First-principles data

[r²SCAN+rVV10] Bi14O16(SO2)(SO4)4 (space group C2), (20-1) surface: IP = 5.5 eV